Simulation summary

| Formula | Symmetry | Case | Theory | Remark | Result | lab value |
|---|---|---|---|---|---|---|
| SnSi3Ge2C2 | Cm | - | GFN1-xTB (tight binding) | - | volume per atom 17 A^3/atom | - |
| dhcp cobalt(0001) slab | - | 13.9 Å film | PBE | doubtful: it includes the strain energy of another functional's geometry | surface energy γ 2.1 J m-2 | Co (Fm-3m): mean surface energy = 2.282 J/m² (high temperature, near melting point) |
| Al2NP | R3m | - | SevenNet-l3i5+D3(BJ) (machine-learned potential) | - | formation enthalpy -0.8 eV/atom | - |
| ordered Ga0.2Al0.8P0.6As0.4(11-20) slab | R3m | 5.9 Å film | PBEsol | - | E_vac − E_CBM 5.2 eV | - |
| ZrWC(11-20) slab | P3m1 | 7.8 Å film | PBEsol | - | DOS within ~0.2 eV of EF 0.704 states/eV per atom | - |
| ordered Hf0.5Zr0.5O2(001) slab | P2_1 | 10.5 Å film | PBEsol | - | surface energy γ 2.6 J m-2 | - |
| ordered Sn0.5Ge0.5Te | Cm | - | PBEsol | - | minimum interatomic distance 2.871 angstrom | - |
| Al2PAs | R3m | Mg substituting for Al (next to 3 As and 1 P), 1 in 14 | PBEsol | - | substitution energy E_sub 1.1 eV | - |
| NbWSSe3 | P3m1 | Bi replacing Se (BiSe) (site 2 of 3), 16.7% Bi | r2SCAN+D3(BJ) | - | length of lattice vector a 3.338 angstrom; c 13.04 angstrom; mean distance between the dopant and its 3 nearest neighbours 2.992 angstrom; relative variation of the volume per atom 1.869 % | - |
| CsPbBr2Cl | P4/mmm | - | PBE | - | electron band mass 0.23 m_e | - |
| Ti2GeSi3 | P2/c | (001) surface, 4.3 Å film | PBEsol | - | DOS within ~0.2 eV of EF 0.788 states/eV per atom | - |
| C15 ScNi2 | - | Ca replacing Sc (CaSc), 1 in 8 | PBEsol | - | DOS within ~0.4 eV of EF 0.792 states/eV per atom | - |
| In2GaSb3 | P3m1 | - | AM05 | - | min. optical phonon freq. at Γ (imag. as negative) 32.97 1/cm | - |
| ordered In1.5Ga0.5O3 | R3 | - | PBE | - | length of lattice vector a 5.455 angstrom; c 14.45 angstrom; density ρ 6.827 g/cm3; avg. NN distance rNN 2.077 angstrom; mean bond length at the In site for 6-fold coordination 2.219 angstrom | - |
| Mg2CuAg3 | R-3m | - | EAM (force field) | - | volume per atom 19 A^3/atom | - |
| Zr3GeO8 | Cmmm | neutral vacant Zr site (VZr) (site 1 of 2), 24-atom cell, from the pure elements | MACE-MPA-0+D3(BJ) (machine-learned potential) | - | energy of formation 15.3 eV | - |
| Ti3SnS8 | P-3m1 | - | LDA | - | DOS within ~0.4 eV of EF 0.235 states/eV per atom | - |
| Ru2Al3 | I4/mmm | - | LDA | - | DOS within ~0.2 eV of EF 0.260 states/eV per atom | - |
| ordered Ba0.5Ca0.5ZrO3 | Fm-3m | - | PBEsol | - | volume per atom 14 A^3/atom | - |
| TaWN2 | Pmc21 | (010) surface, 11.7 Å film | PBE | - | avg. NN distance rNN 2.169 angstrom; slab thickness between the outermost nuclei 9.977 angstrom; minimum interatomic distance 2.100 angstrom | - |
| VPBr | P6_3mc | 2D form, 2 layers | LDA | doubtful | WF 5.3 eV | - |
| Ta2Nb2CN3 | P3m1 | Bi replacing Nb (BiNb) (next to 6 N), 25% Bi | PBE | - | DOS within ~0.4 eV of EF 0.425 states/eV per atom | - |
| phenacite-type germanium(IV) nitride(0001) slab | - | 6.2 Å film | PBE | doubtful: it includes the strain energy of another functional's geometry | surface energy γ 1.9 J m-2 | - |
| MgRh2O4 | I4_1/amd | Ir replacing Rh (IrRh), 1 in 8 | vdW-DF-cx | - | substitution energy E_sub 0.9 eV | - |